DFT-r2SCAN gives an O atom (bonded to 1 In and 2 Ga; 3.46 Å from the defect) at interstitial H (charge -1; as a hydroxyl; nearest metals Ga at 2.4 Å, In at 2.5 Å, In at 2.8 Å, In at 3.2 Å and Zn at 3.3 Å) in melt-quenched amorphous InGaZnO₄ (quench rate 3 K/ps) (remark: not checked against measurements; a learned potential made the glass; it may ionize in a larger cell; metals trap two of the electrons, and in HSE06 such forms are almost never as stable as charge +1; includes a lasting rearrangement of the glass; without the cell's charged background, about 0.2 eV higher per unit of positive charge; with the core hole its sign may differ) an initial-state O 1s core-level shift (CLS) from the mean O binding energy in the defect-free film of -0.12 eV and a change in the atom's initial-state O 1s binding energy on introducing the defect of 0.08 eV.
DFT-r2SCAN predicts that an O atom (bonded to 2 In and 1 Ga; 1.72 Å from the defect) at interstitial H (charge +1; as a hydroxyl; nearest metals Zn at 2.3 Å, Ga at 2.4 Å, Zn at 2.7 Å, In at 2.8 Å and Ga at 2.9 Å) in amorphous indium gallium zinc oxide with an atomic ratio of In:Ga:Zn = 3:1:2 (remark: not checked against measurements; a learned potential made the glass; without the cell's charged background, about 0.2 eV higher per unit of positive charge; with the core hole its sign may differ) has an initial-state O 1s core-level shift (CLS) from the mean O binding energy in the defect-free film of 0.09 eV and a change in the atom's initial-state O 1s binding energy on introducing the defect of 0.27 eV.